Computed values

r2SCAN gives In-doped wurtzite GaN with In on 16.7% of cation sites ((0001) film at -3% biaxial strain, one quasi-random Ga40In8N48 cell, single domain) (remark: not checked against measurements) an elastic constant C11 of 373 GPa, an elastic constant C12 of 170 GPa, an elastic constant C13 of 110 GPa, an elastic constant C33 of 421 GPa and an elastic constant C44 of 80 GPa. TASK on r2SCAN geometries predicts that C2/m β-Ga<sub>2</sub>O<sub>3</sub> with 8.33% La-for-Ga substitution (3.2×10²¹ dopants per cm³) (periodic array of neutral dopants, site beside 6 O, at the undoped r2SCAN lattice, no spin-orbit coupling) (remark: not checked against measurements) has a calculated mean energy of the impurity band in the gap (above the valence band edge) of 0.16 eV, a calculated bottom of the impurity band in the gap (above the valence band edge) of 0.11 eV, a calculated top of the impurity band in the gap (above the valence band edge) of 0.23 eV, a filling of the impurity band in the gap of 100 %, a share on La of the impurity band in the gap of 7 % and a share on La's neighbors of the impurity band in the gap of 54 %. DD-r2SCAN gives Ca on Si's site in 4H-SiC [P63mc] (on the quasi-cubic site of Si, net spin 1 μB at charge -1 and 0 μB at charge -2) (remark: such values missed their lab check) an emission width at 0 K (electron capture at charge -1) of 0.41 eV and an emission width at 0 K (hole capture at charge -2) of 0.36 eV. PBE0-D3(BJ) predicts that gaseous GeCl3(hmds) (hmds: bis(trimethylsilyl)amido) has a dipole moment of 3.14 D, a HOMO energy of -7.59 eV, a calculated HOMO-LUMO gap of 6.07 eV, a zero-point energy of 615.6 kJ/mol, a standard entropy at 298 K of 641 J/(mol K) and a harmonic wavenumber of the strongest infrared band of 916 cm-1.